compound  space group  case  functional  calculated energy band gap [eV]
Cd3AsClI2  Pm  on the lattice of Cd3SbClI2  GGA-PBEsol  0.81